- ordered InTe0.5S0.5 in Pmn2_1: WC (remark: doubtful: it includes the strain energy of another functional's geometry) energy of mixing from InS and InTe in the Pnnm structure 47.62 meV/atom